DFT results

[r²SCAN] heavily lead-doped germanium (Fd-3m, 3.12% of sites substituted, 1.4×10²¹ cm⁻³), periodically repeated neutral dopants, lattice constants fixed at the undoped r2SCAN values: mean linear lattice strain if the cell were freed = 0.693 %, linear lattice strain per dopant density = 5.07 Å³
[ωB97M-V//ωB97X-D3(BJ)] gaseous Ga(SiH3), name: (silyl)gallium: Ga 4p share of the orbital emptied by vertical ionization = 32 %, Si 3p share of the orbital emptied by vertical ionization = 31 %, Ga 4s share of the orbital emptied by vertical ionization = 18 %, H 1s share of the orbital emptied by vertical ionization = 8 %, share of the orbital emptied by vertical ionization that lies outside the free atoms' occupied shells = 7 %, root-mean-square radius of the orbital emptied by vertical ionization = 2.1 Å
[DD-PBE0 on r2SCAN geometries] single interstitial Ge atom in a-Al2O3, charge +3, Fermi level at the gap centre, ⟨lowest-energy site⟩ averaged over the simulation cells (remark: not checked against measurements; a learned potential made the glass): solution energy (against a free Ge atom) = -1.72 eV
[scalar-relativistic MP2] isolated neutral Co–Ru atom pair, lowest electronic state found, relative to the separated-atom limit (remark: not checked against measurements; less sure, as one determinant describes the pair poorly; far from CCSD(T), as second order isn't enough): interaction energy (1.4 Å apart) = 6.055 eV, interaction energy (1.6 Å apart) = -0.633 eV, interaction energy (1.8 Å apart) = -6.713 eV